DFT results

Sn2Mn (No. 140), beryllium-on-tin substitution, 1 of 16 replaced by HSE03 -> electronic density of states near the Fermi level (within about 0.4 eV) 0.432 states/eV per atom, spin polarisation of the electronic states near the Fermi level -15.95 %, total magnetic moment per cell 31.43 μB, highest spin moment of any atom 4.237 μB
In5S7 (No. 12), selenium-on-sulfur substitution (site 3 of 4), 1 of 21 replaced by r2SCAN -> electronic density of states near the Fermi level (within about 0.4 eV) 0.146 states/eV per atom
CuInTe2 (R3m), neutral Cu-on-In antisite, 28-atom cell by r2SCAN -> electronic density of states near the Fermi level (within about 0.4 eV) 0.264 states/eV per atom
NiZr6Si5 (No. 2), dopants on mutually distant sites by SOGGA -> electronic density of states near the Fermi level (within about 0.4 eV) 0.571 states/eV per atom
NbSi7C8 (No. 115), neutral vacant silicon site (site 3 of 3), 64-atom host supercell by r2SCAN-L -> electronic density of states near the Fermi level (within about 0.4 eV) 0.105 states/eV per atom
Ir4NbMg3 (No. 123), lead-on-magnesium substitution (site 3 of 3), 1 of 12 replaced by HISS -> electronic density of states near the Fermi level (within about 0.4 eV) 0.133 states/eV per atom
CuAu2Pd5 (No. 139), neutral copper on the gold site, 32-atom host supercell by r2SCAN -> electronic density of states near the Fermi level (within about 0.4 eV) 0.946 states/eV per atom
Pd7ZnAs2Te2 (I4/mmm), Al substituting for As, 1 in 4 by r2SCAN -> electronic density of states near the Fermi level (within about 0.4 eV) 0.438 states/eV per atom
In2Pt3 (No. 194), calcium-on-platinum substitution, 1 of 24 replaced by PBEsol -> electronic density of states near the Fermi level (within about 0.4 eV) 0.262 states/eV per atom
InPt8Ca3 (No. 160) by r2SCAN -> electronic density of states near the Fermi level (within about 0.4 eV) 0.441 states/eV per atom
ScCrO4 (I41/amd), V substituting for Cr, 1 in 6 by HSE06 -> electronic density of states near the Fermi level (within about 0.4 eV) 0.002 states/eV per atom, total magnetic moment per cell 5 μB, highest spin moment of any atom 0.848 μB
NiPd3Ge4 (No. 6), neutral palladium on the nickel site, 32-atom host supercell by LDA -> electronic density of states near the Fermi level (within about 0.4 eV) 0.299 states/eV per atom
GaCuZr4 (No. 124) by HSEsol -> electronic density of states near the Fermi level (within about 0.4 eV) 0.953 states/eV per atom
Y4Rh3Pd (P4/mmm), neutral Rh-on-Pd antisite, 32-atom cell by rev-vdW-DF2 -> electronic density of states near the Fermi level (within about 0.4 eV) 0.521 states/eV per atom
Hf3V2Se9Te (P3m1) by r2SCAN -> electronic density of states near the Fermi level (within about 0.4 eV) 0.322 states/eV per atom, spin polarisation of the electronic states near the Fermi level 69.58 %, highest spin moment of any atom 1.494 μB
Pd13Rh2 (No. 2) by r2SCAN (remark: doubtful) -> electronic density of states near the Fermi level (within about 0.4 eV) 1.165 states/eV per atom
Zn4Pt2Ba (No. 136), iridium-on-platinum substitution, 1 of 8 replaced by LDA -> electronic density of states near the Fermi level (within about 0.4 eV) 0.308 states/eV per atom
Cu10MgSr (No. 47), neutral vacant copper site (site 2 of 5), 24-atom host supercell by LDA -> electronic density of states near the Fermi level (within about 0.4 eV) 0.331 states/eV per atom
In3Au3Pd2 (No. 157), nickel-on-gold substitution, 1 of 9 replaced by rev-vdW-DF2 -> electronic density of states near the Fermi level (within about 0.4 eV) 0.296 states/eV per atom
B2 AlIr, magnesium-on-aluminum substitution, 1 of 16 replaced by LAK -> electronic density of states near the Fermi level (within about 0.4 eV) 0.172 states/eV per atom
Sn4AgPd15 (No. 123) by r2SCAN -> electronic density of states near the Fermi level (within about 0.4 eV) 0.599 states/eV per atom
Mo3Pd13 (Amm2) by HISS -> electronic density of states near the Fermi level (within about 0.4 eV) 0.503 states/eV per atom
HfPtPd2Te8 (P3m1), neutral Te interstitial, 36-atom cell by BLYP -> electronic density of states near the Fermi level (within about 0.4 eV) 0.424 states/eV per atom
Pt2VS4Te2 (No. 2), neutral vacant platinum site, 36-atom host supercell by vdW-DF -> electronic density of states near the Fermi level (within about 0.4 eV) 0.438 states/eV per atom, spin polarisation of the electronic states near the Fermi level 32.83 %, total magnetic moment per cell 1.652 μB, highest spin moment of any atom 1.340 μB
TiTa2Si2 (P4/mbm) by HSE12 -> electronic density of states near the Fermi level (within about 0.4 eV) 0.199 states/eV per atom
Cu2Al3Mo (No. 44) by HISS -> electronic density of states near the Fermi level (within about 0.4 eV) 0.222 states/eV per atom
Ba3Ag2 (R-3), Li substituting for Ag, 1 in 12 by HISS -> electronic density of states near the Fermi level (within about 0.4 eV) 0.863 states/eV per atom
AlTi2N (No. 160), niobium-on-titanium substitution (site 2 of 2), 1 of 14 replaced by r2SCAN -> electronic density of states near the Fermi level (within about 0.4 eV) 0.406 states/eV per atom
Co5Rh2Ru3 (No. 156), iron-on-ruthenium substitution (site 3 of 3), 11.1% Fe doping by r2SCAN -> electronic density of states near the Fermi level (within about 0.4 eV) 1.060 states/eV per atom, spin polarisation of the electronic states near the Fermi level -13.21 %, total magnetic moment per cell 31.19 μB, highest spin moment of any atom 3.037 μB
Pb2CoGdSi (No. 42) by PBEsol -> electronic density of states near the Fermi level (within about 0.4 eV) 1.259 states/eV per atom, spin polarisation of the electronic states near the Fermi level -68.40 %, isotropic shear modulus μ (Hill approximation) 31.80 GPa, Young's modulus (Voigt–Reuss–Hill average) 84.30 GPa, highest spin moment of any atom 6.929 μB, E_mix (ref. GdCoSi3 and GdCoPb3, both I4mm) 124.2 meV per atom
Ti2Co3Cu3 (Fmmm) by HSE06 -> electronic density of states near the Fermi level (within about 0.4 eV) 0.264 states/eV per atom
Sn3Mg4Ba2Sb (No. 115), germanium-on-antimony substitution, 1 of 4 replaced by r2SCAN (remark: doubtful) -> electronic density of states near the Fermi level (within about 0.4 eV) 0.242 states/eV per atom